DFT results

[BEEF-vdW] Ge4SSe6Te (P3m1) (remark: doubtful: it includes the strain energy of another functional's geometry): energy of formation = -0.1 eV per atom
[hybrid DFT (HSE06)] Ni2GaS4 (Fd-3m): energy of formation = -0.4 eV per atom
[MACE-MPA-0 (machine-learned potential)] CdGeAs2 (cadmium germanium diarsenide) (Ama2): energy of formation = -0.1 eV per atom [expt.: CdGeAs2 (I-42d): formation enthalpy = -64.8 kJ/mol]
[r2SCAN+D3(BJ)] ordered InSe0.5S0.5 (P-6m2): energy of formation = -0.7 eV per atom
[PET-OMat-S (machine-learned potential)] Sn3Te2Se (R32): energy of formation = -0.2 eV per atom
[TM] NbTaS2Se2 (C2/m) (remark: doubtful: it includes the strain energy of another functional's geometry): energy of formation = -1.0 eV per atom
[AM05] Y2C3N6 (C2/m) (remark: doubtful: it includes the strain energy of another functional's geometry): energy of formation = -0.9 eV per atom
[DFT (r2SCAN)] Ca2MgHgP4 (I-4m2): energy of formation = -0.6 eV per atom
[DFT (PBEsol)] BaRuN3 (Cmcm): energy of formation = -0.4 eV per atom
[rev-vdW-DF2] Hf3PtS8 (P-3m1): energy of formation = -1.4 eV per atom
[rev-vdW-DF2] WMo3S7Te (Pm): energy of formation = -0.9 eV per atom
[DFT (r2SCAN)] Sc2Sb (P4/nmm): energy of formation = -0.9 eV per atom